DFT results

LaAgPt2Tl2 [Cccm]
functional: PET-OMAD-S (machine-learned potential)
volume per atom: 21.5 Å^3/atom

cubic ordered In0.75Al0.25N [P-43m], biaxially strained by +1% in the (001) plane
functional: HSE
theoretical band gap: 1.48 eV

HfCo2Cu [P4/mmm]
functional: GGA-PBEsol
remark: without LO-TO splitting
maximum zone-center phonon frequency (no LO-TO splitting): 253 cm⁻¹

HgZnSSe [R3m], -0.5% biaxial strain in the (0001) plane
functional: optPBE-vdW
frequency of the lowest Γ-point optical mode (negative values denote imaginary frequencies): 17.31 cm⁻¹

Cd3MgS2Se2 [R3m]
functional: r2SCAN+D3(BJ)-ATM
hole effective mass (harmonic mean over directions): 0.411 mₑ

GeTeH2 [Cm]
functional: r²SCAN
theoretical band gap: 1.94 eV

Fe2In3 [P-3m1]
functional: HSEsol
remark: without LO-TO splitting
maximum zone-center phonon frequency (no LO-TO splitting): 243 cm⁻¹

tetragonal PdO [P42/mmc], +1% uniaxial strain parallel to [001]
functional: LAK
total energy per atom referenced to zero strain: 0.744 meV atom⁻¹
applied uniaxial stress (σ > 0 for tension): 1.877 GPa

rhombohedral CdBiSbTe [R3m]
functional: r²SCAN
hole effective mass (harmonic mean over directions): 0.207 mₑ

rhombohedral Mg2Zn3S3Te2 [R3m]
functional: PET-OMAD-S (machine-learned potential)
c44: 12.63 GPa
νH: 0.348
aggregate compressional wave velocity VP: 4.341 km/s
isotropic aggregate VS: 2.096 km/s
Debye temperature (elastic): 242.9 K

trigonal Ca2GeSe3 [P-3m1]
functional: GGA-PBEsol
frequency of the lowest Γ-point optical mode (negative values denote imaginary frequencies): 63.51 cm⁻¹
⟨ε∞⟩: 8.891
n∞ (orientational average): 2.982

YMnF6 [Fm-3m]
functional: GGA-PBEsol
magnetization M: 0.50 μ_B/atom

trigonal Ag2SnF6 [P-31m]
functional: r2SCAN+D3(BJ)-ATM
formation enthalpy: -2.07 eV per atom

CdMg3S3Se [R3m]
functional: GGA-PBEsol
frequency of the lowest Γ-point optical mode (negative values denote imaginary frequencies): 37.35 cm⁻¹
⟨ε∞⟩: 4.766
n∞ (orientational average): 2.183
double refraction (ne − no): -0.019

tetragonal YCu4Al2 [I4/mmm]
functional: GGA-PBEsol
formation enthalpy: -0.36 eV per atom

rhombohedral InHCl2 [R-3m]
functional: DFT-LDA
volume per atom: 29.3 Å^3/atom

orthorhombic Ga2STe2 [Imm2], P = 2 GPa
functional: HSE12
theoretical band gap: 2.40 eV

monoclinic Cd2Zn3SSe4 [Cm]
functional: GGA-PBEsol
hole effective mass (harmonic mean over directions): 0.221 mₑ
isotropic shear modulus μ (Hill approximation): 23.07 GPa
Hill-averaged Young's modulus: 61.48 GPa
highest Γ-point phonon frequency of the simulation cell: 308.0 cm⁻¹
νH: 0.333
aggregate compressional wave velocity VP: 4.142 km/s

Sr2Mg2Ag4Al3In [Cm]
functional: PET-MAD-S 1.6 (machine-learned potential)
formation enthalpy: -0.26 eV per atom

monoclinic Mn3BiI3 [Pm]
functional: HSE12s
remark: not the ground state; doubtful: it relaxed to a cell whose proportions differ from the given one's by over 8%
volume per atom: 41.1 Å^3/atom

orthorhombic GePtO4 [Cmmm], with the lattice vectors of SnPtO4
functional: GGA-PBEsol
theoretical band gap: 0.00 eV

tetragonal CuHg2InTe4 [I-42m]
functional: PET-OMAD-S (machine-learned potential)
remark: without LO-TO splitting
maximum zone-center phonon frequency (no LO-TO splitting): 170 cm⁻¹

NbRu3Si2 [P4/mmm]
functional: HSEsol
electronic density of states near the Fermi level (within about 0.2 eV): 0.413 states/eV per atom

Zr2MgIn [Cmmm]
functional: revTPSS
theoretical band gap: 0.00 eV